Computed values

With r²SCAN, we obtain for trigonal VMoGaC (P-3m1) a computed band gap of 0.00 eV. Calculations on Rh2Pt8Zn (C2/m) with HSE06 yield a computed band gap of 0.00 eV. With r²SCAN, we obtain for tetragonal CaScSn (P4/nmm) a computed band gap of 0.00 eV. Calculations on rhombohedral Y4ScIn2 (R-3m) with r²SCAN yield a computed band gap of 0.00 eV. Calculations on Cs2Pd3Po4 (Fmmm) with r2SCAN+rVV10 yield a computed band gap of 0.29 eV. With r2SCAN+U+rVV10, we obtain for triclinic NH4CoBr3 (P-1) a computed band gap of 2.49 eV. Calculations on DyCrO4 (I4122) with HSE06 (remark: 4f levels left out) yield a computed band gap of 1.98 eV. With r²SCAN, we obtain for Ga4CO4 (Cmc21) a computed band gap of 3.25 eV. In experiments on SiO2 (amorphous, fused silica), the band gap is 9.0 eV (298 K). With HSE06, we obtain for orthorhombic silica (Cmcm) a computed band gap of 7.18 eV. With r²SCAN, we obtain for cubic Sr12Zn6In (Im-3) a computed band gap of 0.00 eV. With HSE06, we obtain for tetragonal TlBa2AcF8 (I-4m2) a computed band gap of 6.29 eV. With r²SCAN, we obtain for tetragonal CaAg4Zn8 (I4/mmm) a computed band gap of 0.00 eV.